Crystal, Case, Functional, Remark, Activation barrier from reactants adsorbed at infinite separation [eV]
reaction Mo(PhMe)2* + O* → Mo(cyclo[C(CH2)CHCHCHCHCH])(PhMe)* + OH* on Mo(110), -, rev-vdW-DF2, this method missed its lab check, 1.22
the reaction HCl* + O* → OH* + Cl* on Ir(111), -, RPBE//rev-vdW-DF2, -, 0.15
reaction Ru(chd)(CO)3* + O* → Ru(chd)(CO)2* + CO2* on Ru(10-11), "chd: 1,3-cyclohexadiene", RPBE//rev-vdW-DF2, "only an estimate, as no saddle converged", 1.64
surface reaction RhCl(PF₃)₂(ads) + BH₂(ads) → Rh(PF₃)₂(ads) + BH₂Cl(ads) on Rh(211), -, r2SCAN+rVV10//rev-vdW-DF2, "the same calculation in rev-vdW-DF2 missed its lab check; a bond is so stretched that an adsorbate may be little more than its pieces; the barrier may be far too high, as the path may not begin at the reactant's lowest pose; the path may not begin at the reactant's pose; only an estimate, as no saddle converged; the slab's lower magnetic state isn't used; further bonds break past the saddle", 0.82